Computed values

crystal	symmetry	case	functional	remark	result
clean TiC(100)	-	ordered monolayer of the thiol C18H38S (R-SH → RS* + ½ H2, R = octadecyl)	rev-vdW-DF2	this kind of calculation missed its lab check	packing density with the lowest energy per molecule (out of 3.57, 4.29 and 5.36) 3.57 molecules/nm²
CoAl	Pm-3m	in biaxial tension in (100), equal strains in the plane, free along its normal	r2SCAN	run without spin, though a magnetic state lies lower at the highest stress	volume change (at 0.8% biaxial strain) 1.1 %; volume change (at 2% biaxial strain) 2.7 %; volume change (at 4% biaxial strain) 5.6 %